C10H15N3O8 (P1) | revTPSS | orientationally averaged effective hole mass (harmonic average): 3.166 m0
InSbTe2 (C2/m) | r2SCAN meta-GGA | orientationally averaged effective hole mass (harmonic average): 0.368 m0
magnesium mercury beryllium sulfide (MgHgBeS3) (P3m1) | DFT-LDA | orientationally averaged effective hole mass (harmonic average): 0.547 m0
In2Ga3P5 (Imm2), -1.6% biaxial strain in the (100) plane | r2SCAN+D4 | orientationally averaged effective hole mass (harmonic average): 0.241 m0 | E_strain: 6.239 meV/atom | direction-averaged in-plane stress σ_ip (positive for tension): -2.867 GPa
Zn2P2O7 (P21/c) | MS1 | orientationally averaged effective hole mass (harmonic average): 1.406 m0
lead zinc selenide (Pb5ZnSe6) (C2/m), +2% [001] uniaxial strain | vdW-DF2 | orientationally averaged effective hole mass (harmonic average): 0.330 m0
Al5PSb4 (R3m), +0.5% biaxial strain in the (0001) plane | DFT-LDA (remark: doubtful: the gap is so narrow that the bands may be inverted) | orientationally averaged effective hole mass (harmonic average): 0.190 m0
MgZn4S4Te (I-4m2), lattice fixed to that of MgCd4S4Te | GGA-PBEsol (remark: doubtful) | orientationally averaged effective hole mass (harmonic average): 0.552 m0
Ag3AsS3 (R3c) | GGA-PBEsol | orientationally averaged effective hole mass (harmonic average): 0.478 m0
thallium lead triiodide (Cmcm), +3.6% (001) biaxial strain | r2SCAN meta-GGA | orientationally averaged effective hole mass (harmonic average): 0.831 m0 | E_strain: 9.540 meV/atom | direction-averaged in-plane stress σ_ip (positive for tension): 0.960 GPa
C2N2Se3 (Pnma) | r2SCAN+D3(BJ) | orientationally averaged effective hole mass (harmonic average): 1.300 m0
cesium rubidium silver telluride (CsRbAg6Te4) (C2/m) | GGA-PBEsol | orientationally averaged effective hole mass (harmonic average): 0.464 m0
lanthanum lead iodide (La2PbI2) (R-3m), +0.5% (001) biaxial strain | rev-vdW-DF2 (remark: doubtful: the gap is so narrow that the bands may be inverted) | orientationally averaged effective hole mass (harmonic average): 0.614 m0
Hf3TiS2Se6 (P3m1) | SOGGA11 (remark: doubtful: the gap is so narrow that the bands may be inverted) | orientationally averaged effective hole mass (harmonic average): 0.271 m0
Mg3Pb3Se2Te4 (P3m1) | TASK | orientationally averaged effective hole mass (harmonic average): 0.938 m0
HfZrSi2O8 (Cm), lattice fixed to that of HfZrTi2O8 | r2SCAN meta-GGA | orientationally averaged effective hole mass (harmonic average): 2.878 m0
bcc argon (Im-3m) | r2SCAN+D3(BJ) (remark: doubtful) | orientationally averaged effective hole mass (harmonic average): 2.877 m0
AuS2I (C2221) | r2SCAN+D3(BJ) (remark: doubtful) | orientationally averaged effective hole mass (harmonic average): 0.716 m0
AuBSe2 (I-42d) | r2SCAN meta-GGA (remark: doubtful) | orientationally averaged effective hole mass (harmonic average): 0.557 m0
barium aluminum titanium oxide (BaAl2TiO6) (I-42m) | GGA-PBEsol | orientationally averaged effective hole mass (harmonic average): 1.129 m0
LiP3O8 (C2/m) | r2SCAN meta-GGA | orientationally averaged effective hole mass (harmonic average): 1.733 m0
magnesium metagermanate (P4mm) | DFT-LDA (remark: doubtful) | orientationally averaged effective hole mass (harmonic average): 1.152 m0
CaSnC2O6 (R-3), -1.5% (0001) biaxial strain | SCAN (remark: doubtful) | orientationally averaged effective hole mass (harmonic average): 2.579 m0
lithium calcium silver chloride (LiCa2AgCl6) (R3) | DFT-LDA (remark: doubtful) | orientationally averaged effective hole mass (harmonic average): 3.182 m0
strontium calcium molybdenum oxide (SrCaMoO5) (P1) | GGA-PBEsol (remark: doubtful) | orientationally averaged effective hole mass (harmonic average): 2.869 m0
diyttrium triselenide (P-3m1), +1.5% shear deformation between [1-100] and [0001] | GGA-PBEsol | orientationally averaged effective hole mass (harmonic average): 0.258 m0 | median optical excitation energy: 4.260 eV | E_strain: 0.690 meV/atom | shear component of the stress tensor: 0.574 GPa
gamma-selenious anhydride (Pmc21), -2% (001) biaxial strain | r2SCAN+D3(BJ) | orientationally averaged effective hole mass (harmonic average): 2.406 m0 | E_strain: 4.007 meV/atom | direction-averaged in-plane stress σ_ip (positive for tension): -2.052 GPa
lutetium triiodide (P63/m), +5.4% shear deformation between [0001] and [11-20] | r2SCAN+D3(BJ) | orientationally averaged effective hole mass (harmonic average): 0.501 m0 | E_strain: 3.231 meV/atom | shear component of the stress tensor: 0.438 GPa
silver cadmium fluoride (AgCdF3) (Pm-3m) | MGGAC (remark: doubtful) | orientationally averaged effective hole mass (harmonic average): 1.003 m0
Zr2N2Te (Immm) | SOGGA11 | orientationally averaged effective hole mass (harmonic average): 0.636 m0 | G_VRH: 40.79 GPa | Young's modulus (Voigt–Reuss–Hill average): 109.2 GPa | median optical excitation energy: 4.020 eV | Poisson's ratio ν_H in the Hill approximation: 0.339
Al4As3Sb (R3m), -1% [0001] uniaxial strain | N12 | orientationally averaged effective hole mass (harmonic average): 0.260 m0 | E_strain: 0.941 meV/atom | uniaxial stress (+ tensile, − compressive): -1.219 GPa
titanium tin oxide (TiSn3O8) (Immm), +1% (001) biaxial strain | GGA-PBEsol | orientationally averaged effective hole mass (harmonic average): 1.562 m0 | E_strain: 3.469 meV/atom | direction-averaged in-plane stress σ_ip (positive for tension): 5.015 GPa